| Crystal | Symmetry | Case | Theory | Result | measured |
|---|---|---|---|---|---|
| TiNb2Mo3 | Cmm2 | - | PBEsol | lowest optical phonon at the zone centre (negative if imaginary) 65.14 cm⁻¹ | - |
| trigonal MgMn2O8 (magnesium manganese oxide) | P-3m1 | - | r2SCAN+D3(BJ) | lowest optical phonon at the zone centre (negative if imaginary) -46.38 cm⁻¹ | - |
| stannite-type CuMn2InSe4 | I-42m | -2.25% biaxial strain parallel to (001), zero out-of-plane strain | SevenNet-0 (machine-learned potential) | lowest optical phonon at the zone centre (negative if imaginary) 45.28 cm⁻¹ | - |
| Sn2CN4 | Aea2 | +2.4% uniaxial strain along [001] | r²SCAN | lowest optical phonon at the zone centre (negative if imaginary) 36.16 cm⁻¹; mean electronic relative permittivity 4.066; long-wavelength refractive index (mean over directions) 2.016 | - |
| rhombohedral KAsO3 | R-3 | - | PET-OMat-S (machine-learned potential) | lowest optical phonon at the zone centre (negative if imaginary) 136.6 cm⁻¹; mean lattice thermal conductivity at 300 K 5.679 W/(m K); lattice thermal conductivity across the c axis at 300 K 7.182 W/(m K); lattice thermal conductivity along the c axis at 300 K 2.672 W/(m K); mean lattice thermal conductivity at 300 K with a single isotope of each element 5.696 W/(m K) | - |
| tetragonal GaIn4N5 (gallium indium nitride) | I-4m2 | with the lattice vectors of ScIn4N5 | PBEsol | lowest optical phonon at the zone centre (negative if imaginary) 80.51 cm⁻¹ | - |
| orthorhombic Ta2NbB4 (tantalum niobium boride) | Immm | - | SevenNet-l3i5 (machine-learned potential) | lowest optical phonon at the zone centre (negative if imaginary) 120.0 cm⁻¹ | - |
| ferroelectric LiNbO3 | R3c | - | PBEsol | lowest optical phonon at the zone centre (negative if imaginary) 147.8 cm⁻¹; mean electronic relative permittivity 5.446; long-wavelength refractive index (mean over directions) 2.334; birefringence (extraordinary less ordinary index) -0.040 | electronic permittivity = 4.5 (single crystal, at 1060 nm, square of refractive index at 1.06 um), refractive index = 2.2 (average index), size of the birefringence = 0.09 (single crystal, at 589 nm) |
| TlMnF6 | R-3 | - | r²SCAN | lowest optical phonon at the zone centre (negative if imaginary) -671.5 cm⁻¹ | - |
| monoclinic WMoSiGe3 | Cm | - | PBEsol | lowest optical phonon at the zone centre (negative if imaginary) 125.7 cm⁻¹ | - |
| trigonal LiScSSe | P3m1 | - | PBEsol | lowest optical phonon at the zone centre (negative if imaginary) 128.4 cm⁻¹ | - |
| Rb2NaBaF6 | Fm-3m | - | vdW-DF-cx | lowest optical phonon at the zone centre (negative if imaginary) -86.30 cm⁻¹ | - |
| orthorhombic Ba2SnO4 (barium tin oxide) | Fddd | - | r²SCAN | lowest optical phonon at the zone centre (negative if imaginary) 44.84 cm⁻¹; mean electronic relative permittivity 3.372; long-wavelength refractive index (mean over directions) 1.836 | - |
| KNaAg2Se2 | P-3m1 | - | PET-MAD-S 1.6 (machine-learned potential) | lowest optical phonon at the zone centre (negative if imaginary) 44.02 cm⁻¹ | - |
| orthorhombic K2CuI (potassium copper iodide) | Cmcm | - | r²SCAN | lowest optical phonon at the zone centre (negative if imaginary) 19.31 cm⁻¹ | - |
| tetragonal MgIn2ZrN4 (magnesium indium zirconium nitride) | I-42m | - | PBEsol | lowest optical phonon at the zone centre (negative if imaginary) 128.2 cm⁻¹; mean electronic relative permittivity 6.708; long-wavelength refractive index (mean over directions) 2.590 | - |